Task: estimate the r2SCAN meta-GGA result for Sr3Ir2Ga9 (Immm).
Answer: electron occupation of the 5d subshell per iridium atom 8.2, EF-referenced center of mass of the occupied Ir 5d partial DOS -2.51 eV, electron occupation of the 4s subshell per gallium atom 1.2, EF-referenced center of mass of the occupied Ga 4s partial DOS -6.37 eV, electron occupation of the 4p subshell per gallium atom 2.3 and EF-referenced center of mass of the occupied Ga 4p partial DOS -3.12 eV

Task: estimate the r2SCAN meta-GGA result for Cu1 Sc5 Zn4 (#123).
Answer: electron occupation of the 3d subshell per scandium atom 2.1, EF-referenced center of mass of the occupied Sc 3d partial DOS -1.65 eV, electron occupation of the 3d subshell per copper atom 9.7, EF-referenced center of mass of the occupied Cu 3d partial DOS -3.34 eV, electron occupation of the 3d subshell per zinc atom 9.9 and EF-referenced center of mass of the occupied Zn 3d partial DOS -7.25 eV

Task: estimate the r2SCAN+rVV10 result for Ag1 Bi2 Cu1 Se4 (#31).
Answer: electron occupation of the 4d subshell per silver atom 9.8, VBM-referenced center of mass of the occupied Ag 4d partial DOS -3.74 eV, electron occupation of the 6s subshell per bismuth atom 1.9, VBM-referenced center of mass of the occupied Bi 6s partial DOS -11.03 eV, electron occupation of the 6p subshell per bismuth atom 2.4 and electron occupation of the 3d subshell per copper atom 9.7

Task: estimate the r2SCAN+U result for Co1 O6 Sc1 Sr2 (#12).
Answer: electron occupation of the 3d subshell per cobalt atom 6.8, EF-referenced center of mass of the occupied Co 3d partial DOS -4.23 eV, electron occupation of the 3d subshell per scandium atom 1.3, EF-referenced center of mass of the occupied Sc 3d partial DOS -2.80 eV, electron occupation of the 2p subshell per oxygen atom 5.0 and EF-referenced center of mass of the occupied O 2p partial DOS -2.19 eV

Task: estimate the r2SCAN meta-GGA result for Li3Ge3P7 (P21/m).
Answer: electron occupation of the 4s subshell per germanium atom 1.3, VBM-referenced center of mass of the occupied Ge 4s partial DOS -9.84 eV, electron occupation of the 4p subshell per germanium atom 2.4, electron occupation of the 3p subshell per phosphorus atom 3.7 and VBM-referenced center of mass of the occupied P 3p partial DOS -3.13 eV

Task: estimate the r2SCAN meta-GGA result for Fe8 Y3 Zr1 (#160).
Answer: electron occupation of the 4d subshell per yttrium atom 2.4, EF-referenced center of mass of the occupied Y 4d partial DOS -1.77 eV, electron occupation of the 4d subshell per zirconium atom 3.1, EF-referenced center of mass of the occupied Zr 4d partial DOS -1.81 eV, electron occupation of the 3d subshell per iron atom 6.8 and EF-referenced center of mass of the occupied Fe 3d partial DOS -2.05 eV

Task: estimate the r2SCAN meta-GGA result for Ni9In2Sb (P4/mmm).
Answer: electron occupation of the 5s subshell per antimony atom 1.6, EF-referenced center of mass of the occupied Sb 5s partial DOS -10.83 eV, electron occupation of the 5p subshell per antimony atom 3.5 and EF-referenced center of mass of the occupied Sb 5p partial DOS -5.35 eV

Task: estimate the r2SCAN meta-GGA result for F13 Ga1 Sb4 (#82).
Answer: electron occupation of the 4s subshell per gallium atom 1.9, VBM-referenced center of mass of the occupied Ga 4s partial DOS -0.87 eV, electron occupation of the 4p subshell per gallium atom 0.4, VBM-referenced center of mass of the occupied Ga 4p partial DOS -3.55 eV, electron occupation of the 5s subshell per antimony atom 1.7 and VBM-referenced center of mass of the occupied Sb 5s partial DOS -4.97 eV

Task: estimate the r2SCAN meta-GGA result for Y2CuSn3 (Fmmm).
Answer: electron occupation of the 5p subshell per tin atom 3.0 and EF-referenced center of mass of the occupied Sn 5p partial DOS -3.23 eV

Q: What does r2SCAN+rVV10 give for C12H15Br3 (#2)?
A: The electron occupation of the 2p subshell per carbon atom is 3.1, the electron occupation of the 1s subshell per hydrogen atom is 0.7, the VBM-referenced center of mass of the occupied H 1s partial DOS is -5.14 eV, the electron occupation of the 4p subshell per bromine atom is 5.2 and the VBM-referenced center of mass of the occupied Br 4p partial DOS is -1.84 eV.

Q: What does r2SCAN meta-GGA give for Bi1 Eu1 O5 V1 (#2)?
A: The electron occupation of the 6p subshell per bismuth atom is 1.3, the EF-referenced center of mass of the occupied Bi 6p partial DOS is -6.31 eV, the electron occupation of the 3d subshell per vanadium atom is 3.0, the EF-referenced center of mass of the occupied V 3d partial DOS is -6.29 eV, the electron occupation of the 2p subshell per oxygen atom is 4.8 and the EF-referenced center of mass of the occupied O 2p partial DOS is -5.41 eV.

Task: estimate the r2SCAN meta-GGA result for Cr4 Rh1 V5 (#123).
Answer: electron occupation of the 3d subshell per vanadium atom 3.9, EF-referenced center of mass of the occupied V 3d partial DOS -1.81 eV, electron occupation of the 3d subshell per chromium atom 5.2, EF-referenced center of mass of the occupied Cr 3d partial DOS -1.73 eV, electron occupation of the 4d subshell per rhodium atom 8.3 and EF-referenced center of mass of the occupied Rh 4d partial DOS -3.70 eV

Q: What does r2SCAN meta-GGA give for Ge6 Ni1 Y2 (#38)?
A: The electron occupation of the 4p subshell per germanium atom is 2.7 and the EF-referenced center of mass of the occupied Ge 4p partial DOS is -3.37 eV.

Q: What does r2SCAN meta-GGA give for Ge3 La3 Pt2 (#63)?
A: The electron occupation of the 4s subshell per germanium atom is 1.4, the EF-referenced center of mass of the occupied Ge 4s partial DOS is -8.48 eV, the electron occupation of the 4p subshell per germanium atom is 2.9 and the EF-referenced center of mass of the occupied Ge 4p partial DOS is -2.44 eV.

Task: estimate the r2SCAN meta-GGA result for Ba3 Ga3 Si1 (#44).
Answer: electron occupation of the 3p subshell per silicon atom 3.3 and EF-referenced center of mass of the occupied Si 3p partial DOS -2.27 eV

Task: estimate the r2SCAN meta-GGA result for CoNi6Pt5 (Immm).
Answer: electron occupation of the 3d subshell per cobalt atom 7.6, EF-referenced center of mass of the occupied Co 3d partial DOS -2.78 eV, electron occupation of the 3d subshell per nickel atom 8.7, EF-referenced center of mass of the occupied Ni 3d partial DOS -2.12 eV, electron occupation of the 5d subshell per platinum atom 9.0 and EF-referenced center of mass of the occupied Pt 5d partial DOS -3.79 eV

Q: What does r2SCAN meta-GGA give for Al9 Co2 Eu1 (#191)?
A: The electron occupation of the 3p subshell per aluminum atom is 2.2 and the EF-referenced center of mass of the occupied Al 3p partial DOS is -3.71 eV.

Q: What does r2SCAN meta-GGA give for Hf2Co2PdAl5 (P4/mbm)?
A: The electron occupation of the 5d subshell per hafnium atom is 3.1, the EF-referenced center of mass of the occupied Hf 5d partial DOS is -2.46 eV, the electron occupation of the 3d subshell per cobalt atom is 8.0, the EF-referenced center of mass of the occupied Co 3d partial DOS is -1.74 eV, the electron occupation of the 4d subshell per palladium atom is 9.3 and the EF-referenced center of mass of the occupied Pd 4d partial DOS is -3.55 eV.

Task: estimate the r2SCAN+rVV10 result for C4H8Cl4O2Te (#63).
Answer: electron occupation of the 5s subshell per tellurium atom 1.9, VBM-referenced center of mass of the occupied Te 5s partial DOS -10.88 eV, electron occupation of the 5p subshell per tellurium atom 2.1, VBM-referenced center of mass of the occupied Te 5p partial DOS -4.70 eV, electron occupation of the 3p subshell per chlorine atom 5.4 and VBM-referenced center of mass of the occupied Cl 3p partial DOS -2.10 eV

Q: What does r2SCAN meta-GGA give for Fe1 Sb2 Zr5 (#140)?
A: The electron occupation of the 5p subshell per antimony atom is 3.7 and the EF-referenced center of mass of the occupied Sb 5p partial DOS is -3.61 eV.

Q: What does r2SCAN meta-GGA give for Ga1 Pd5 Sc1 (#123)?
A: The electron occupation of the 4p subshell per gallium atom is 2.1 and the EF-referenced center of mass of the occupied Ga 4p partial DOS is -3.03 eV.

Task: estimate the r2SCAN meta-GGA result for Hf3Ti2Ga3 (P63/mcm).
Answer: electron occupation of the 5d subshell per hafnium atom 3.0, EF-referenced center of mass of the occupied Hf 5d partial DOS -1.57 eV, electron occupation of the 3d subshell per titanium atom 2.8, EF-referenced center of mass of the occupied Ti 3d partial DOS -1.22 eV, electron occupation of the 4s subshell per gallium atom 1.1 and EF-referenced center of mass of the occupied Ga 4s partial DOS -6.49 eV

Task: estimate the r2SCAN meta-GGA result for Ce1 Ir5 (#191).
Answer: electron occupation of the 5d subshell per cerium atom 2.4, EF-referenced center of mass of the occupied Ce 5d partial DOS -2.98 eV, electron occupation of the 4f subshell per cerium atom 1.1, EF-referenced center of mass of the occupied Ce 4f partial DOS -0.72 eV, electron occupation of the 5d subshell per iridium atom 7.8 and EF-referenced center of mass of the occupied Ir 5d partial DOS -3.12 eV

Task: estimate the r2SCAN+U result for MgMn5Cr(PO4)6 (P1).
Answer: electron occupation of the 3d subshell per manganese atom 5.0, VBM-referenced center of mass of the occupied Mn 3d partial DOS -3.17 eV, electron occupation of the 3d subshell per chromium atom 4.0, VBM-referenced center of mass of the occupied Cr 3d partial DOS -2.33 eV, electron occupation of the 3p subshell per phosphorus atom 1.0 and VBM-referenced center of mass of the occupied P 3p partial DOS -5.92 eV